originally adsorbate-free Si(100) with buckled dimer rows in p(2×2) order, with 16.9 F nm⁻² added by adsorption, removal of one surface atom as SiF2(g), surface area of 1.18 nm² per cell by RPBE//r²SCAN+rVV10 (remark: not checked against measurements; a rebuilt layer, which a real surface needn't reach; an upper bound) => E_removal (easiest site found, any ligands from the surface) 0.47 eV